Task: estimate the SG4 result for SnHg₂Sr₃Ge (space group C2/c) (remark: doubtful: it includes the strain energy of another functional's geometry).
Answer: energy of mixing ΔE_mix (reference states: Sr₃Hg₂Sn₂ and Sr₃Hg₂Ge₂, both in space group Immm) 9.274 meV atom⁻¹